First-principles data

[r2SCAN+rVV10] short-circuited Nb(110)/Hf0.5Zr0.5O2(001)/Nb(110) capacitor with a polar Pca2_1 film, 8 cation planes thick, ordered alloy, bcc Nb strained to fit the film, abrupt single-domain model, polarization counted from cubic fluorite, polarized from bottom to top, with one O moved from the film's outermost layer into the electrode at the top interface, one per 79 Å², neutral cell (remark: not checked against measurements): ΔNe (Bader, defect to bottom electrode's own atoms) = -0.04, net electrons gained by the top electrode's host atoms from the defect (QTAIM) = -0.48, Bader charge of the shifted O atom = -1.37 e, z-depth of the moved O relative to the electrode's first metal plane (positive into the electrode) = 1.04 Å
[r2SCAN+rVV10] short-circuited Ir(111)/Hf0.5Zr0.5O2(111)/Ir(111) capacitor with the film in the ferroelectric Pca2_1 phase, 6 cation planes thick, ordered alloy, fcc Ir strained to fit the film, abrupt single-domain model, polarization counted from cubic fluorite, polarized from bottom to top, with one O vacancy just above cation plane 4 from the bottom (by its place in the cubic fluorite), on a site that is threefold in the bulk, one per 45 Å², neutral cell (remark: not checked against measurements; the defect may be spread over several sites): ΔNe (Bader, defect to bottom electrode's own atoms) = 0.81, net electrons gained by the top electrode's host atoms from the defect (QTAIM) = 0.09